DFT results

| Formula | Case | Functional | Remark | Result |
|---|---|---|---|---|
| O-O dimer formed by self-trapped holes (peroxide, defect charge +2) in a-InGaZnO4 prepared at a cooling rate of 270 K/ps | on atoms within a few Å of an O site at the top of the valence band, originally bonded to Zn at 1.94 Å, Zn at 1.99 Å, Zn at 2.00 Å, In at 2.22 Å, Fermi level at the conduction band minimum, against the perfect film | HISS | a learned potential made the glass; not checked against measurements, and a related check on crystals missed; one site in one model | formation energy (charge +2) 4.53 eV |
| CH3NH adsorbed on the Mo (111) facet | - | RPBE//rev-vdW-DF2 | the same calculation in rev-vdW-DF2 missed its lab check | formation energy (against CH4(g), NH3(g) and H2(g)) 0.45 eV |
| adsorbed H atom on Si-precovered Ru(0001), Si precoverage 11.8 × 10¹⁴ cm⁻² | cell cross-section 1.02 nm^2 | r2SCAN+rVV10//rev-vdW-DF2 | the same calculation in rev-vdW-DF2 missed its lab check on clean surfaces; the surface itself rearranges; the layer rearranges into a lower form than its reference | formation energy (against H2(g)) -0.90 eV; change in adsorption energy from the clean surface (positive if weaker) -0.18 eV |
| CHCHC adsorbed on Rh(211) precovered with 5.6 O per nm² | 1.07 nm² cell | r2SCAN+rVV10//rev-vdW-DF2 | the same calculation in rev-vdW-DF2 missed its lab check on clean surfaces; the search may have missed a lower arrangement of the layer; the slab's lower magnetic state isn't used | formation energy (against CH4(g) and H2(g)) 3.45 eV; change in adsorption energy from the clean surface (positive if weaker) 0.86 eV |